Computed values

rhombohedral Au3 Si1 Sr2 [R3̄m, rhombohedral] by r2SCAN+rVV10 → formation energy -0.5 eV/atom